Simulation summary

* SmIrSb (#62), (100) surface: r2SCAN surface energy 1.2 J/m2